{"formula": "a-InGaZnO (In:Ga:Zn = 2:2:1)", "case": "In atom (bonded to 6 O; 2.67 Å from the defect) at interstitial H (charge -1; as a hydroxyl; nearest metals In at 2.5 Å, In at 2.7 Å, Ga at 2.8 Å, In at 2.8 Å and In at 2.9 Å)", "xc": "r2SCAN", "remark": "not checked against measurements; a learned potential made the glass; metals trap two of the electrons, and in HSE06 such forms are almost never as stable as charge +1; without the cell's charged background, about 0.2 eV higher per unit of positive charge; with the core hole its sign may differ", "ΔEB(In 1s, initial state) with respect to the pristine-film In average [eV]": 0.25, "defect-induced initial-state shift in the In 1s binding energy of the same atom [eV]": 0.18}